Computed values

* AgCsSi2 in P42/mmc: r2SCAN (remark: doubtful) harmonic mean of the directional hole effective masses 0.745 m_0
* HgMn3S3Te in Pmm2: SevenNet-0 (machine-learned potential) (remark: not the ground state) bulk modulus 52 GPa
* Cu3NaS4Ti in P-43m: HSE06 calculated energy gap 2.76 eV
* AgLuOS in Cmme: PBEsol E_form -1.93 eV atom⁻¹
* MgO6V2 in C2/m, +0.8% biaxial strain in the (001) plane: r2SCAN (remark: doubtful: this method may have relaxed the cell to another structure than the given one) lowest optical-branch frequency at the BZ center (negative for an imaginary mode) 102.7 cm⁻¹, average high-frequency dielectric constant 3.861
* AgCuS6Sc2Sn2 in Cm, -1% uniaxial strain along [100]: CAM-B3LYP calculated energy gap 3.82 eV
* BiNY2 in P4/nmm, +1% biaxial strain in the (110) plane: HSE12+SOC density of states N(E) averaged over approximately EF ± 0.2 eV 0.024 states/eV per atom, strain energy 2.693 meV per atom, mean in-plane normal stress in the tension-positive convention 1.826 GPa
* CuInSn2 in P4/mmm: LDA (remark: doubtful) mean Fermi velocity ⟨vF⟩ 10.77 10⁵ m/s
* ZrSeTe in C2/m, +0.8% uniaxial strain along [100]: r²SCAN+SOC calculated energy gap 0.00 eV
* CdSeTe4Zn4 in R3m, -2.4% biaxial strain in the (10-10) plane: PET-MAD-S 1.6 (machine-learned potential) strain energy 9.156 meV per atom, mean in-plane normal stress in the tension-positive convention -2.158 GPa
* Ga6LaSi in P4/mmm: PET-MAD-S 1.6 (machine-learned potential) G_Hill 27.46 GPa, modulus of elasticity (Hill average) 73.15 GPa, C11 103.7 GPa, C12 60.97 GPa, C13 50.80 GPa, C33 120.9 GPa
* ordered Ga0.4Al0.6N in Imm2: r²SCAN+rVV10 (remark: doubtful: it includes the strain energy of another functional's geometry) E_form -1.32 eV atom⁻¹
* N3TaZr2 in Immm: LDA density of states N(E) averaged over approximately EF ± 0.2 eV 0.354 states/eV per atom
* BeTe4Zn3 in P-4m2, -2.4% biaxial strain in the (100) plane: LDA cell volume per atom 24.9 Å3/atom
* ordered Sn0.5Ge0.25Si0.25 in R3m, +1.5% biaxial strain in the (0001) plane: r2SCAN out-of-plane strain ε⊥ for the (0001) orientation -0.633 %
* HfNb5 in C2/m, -1% uniaxial strain along [100]: PET-OMat-S (machine-learned potential) cell volume per atom 18.9 Å3/atom
* C2LiO2 in C2/m: PBEsol+D3(BJ) E_form -1.11 eV atom⁻¹
* Cs2Au2ZnHgTe4 in C222: TASK calculated energy gap 1.76 eV
* CaHgI2 in R-3m, +4.5% biaxial strain in the (11-20) plane, other dimensions held: mBJ calculated lowest direct bandgap 3.244 eV
* BiHf2SbTi2 in I4mm: HSE06 cell volume per atom 20.6 Å3/atom
* CaCu2NSi2 in Fmmm: PET-OMAD-S (machine-learned potential) cell volume per atom 14.5 Å3/atom
* Mo3N4V3 in P4mm: r2SCAN calculated energy gap 0.00 eV
* AlCu3 in I4/mmm: AM05 (remark: doubtful: it includes the strain energy of another functional's geometry) relative energy E_rel (reference: Fm-3m structure) -20.88 meV per atom
* Mg3O4V in P2/c, -3.6% biaxial strain in the (100) plane, other dimensions held: r²SCAN0 calculated energy gap 5.29 eV